First-principles data

Calculations on the zirconium-copper pair (Zr_Hf–Cu_i) in monoclinic HfO2 in P21/c (charge +2, spin 1/2, about C1 symmetry, nucleus: O with 1 Cu at 1.91 Å, 2 Hf at 2.15 to 2.18 Å and 1 Zr at 2.23 Å, 1.91 Å from the atom with the most spin) with HSE06 hybrid DFT (remark: the sign means little, as η is near 1) yield a nuclear quadrupole coupling constant of ¹⁷O of -3.25 MHz and an asymmetry parameter of the electric-field-gradient (EFG) tensor of 0.91.